First-principles data

crystal  symmetry  system  theory  remark  result
TlGaF₆  R-3  Zn-for-Ga substitution (ZnGa), 1-in-4 replacement  GGA-PBEsol  -  ΔE_sub 4.15 eV
Zr₂CuSi₄  Cmcm  (001) face, 9.2-Å-thick slab  r2SCAN+D3(BJ)-ATM  -  surface formation energy 2.10 J m⁻²
BaGa  I4/mmm  neutral vacant Ga site (VGa), supercell size: 64 atoms  GGA-PBEsol  -  DOS near E_F (about ±0.4 eV) 0.704 states/eV per atom
NbSe₂  P6₃/mmc  Re-for-Nb substitution (ReNb) (site 1 of 2), 1-in-12 replacement  r2SCAN+D3(BJ)  doubtful: a reported test of magnetic order or of stability may not show what is said of it  DOS near E_F (about ±0.4 eV) 0.550 states/eV per atom